Task: estimate the LDA result for a 5-layer stack of WS2 in AbA CaC AbA BaB AbA stacking (site letters run upward through the stack, cations lowercase and anions uppercase) (remark: not checked against measurements; the LDA lacks long-range dispersion).
Answer: interlayer binding energy (per interface) 12.38 meV/Å²

Q: What does optB86b-vdW give for monolayer MoS2 on a polar monolayer of α-In2Se3 (√7×√7 on 2×2 cells, rotated by 19°, the polar layer strained to fit, the polar layer's dipole away from MoS2, which lies on its sixfold side) (remark: not checked against measurements)?
A: The interlayer binding energy is 18.73 meV/Å², the interlayer spacing between the facing atomic planes is 3.220 Å and the electrostatic potential step (vacuum above minus below) is -1.010 V.

Q: What does r²SCAN+rVV10 give for 5L-MoS2 in the AbA/CaC/AbA/CaC/AbA configuration (site letters run upward through the stack, cations lowercase and anions uppercase) (remark: not checked against measurements)?
A: The interlayer binding energy (per interface) is 22.13 meV/Å².

Task: estimate the rev-vdW-DF2 result for an antiparallel bilayer of CdI2-type CaCl2 on InSe sliding from AbbA BaC to AbbA CbA stacking (site letters run upward, cations lowercase and anions uppercase, layers constrained to equal in-plane lattice constants) (remark: not checked against measurements; sensitive to the choice of valence shells).
Answer: interlayer binding energy (in AbbA BaC stacking) 11.98 meV/Å², sliding barrier (out of AbbA BaC stacking) 17.65 meV per unit cell, sliding barrier per area (out of AbbA BaC stacking) 1.244 meV/Å², sliding barrier (out of AbbA CbA stacking) 13.88 meV per unit cell and peak interlayer shear stress (out of AbbA BaC stacking) 258 MPa